{"formula": "GdTeBr", "sg": "Pmmn", "xc": "r²SCAN", "calculated energy band gap [eV]": 1.62}
{"formula": "thortveitite-type In2Si2O7", "xc": "HSE06", "calculated energy band gap [eV]": 4.76}
{"formula": "ZnBeSi2N4", "sg": "Pc", "xc": "HSE06", "calculated energy band gap [eV]": 6.04}
{"formula": "ordered Mg0.75Zn0.25Te", "sg": "P-43m", "xc": "HSE06", "calculated energy band gap [eV]": 2.77}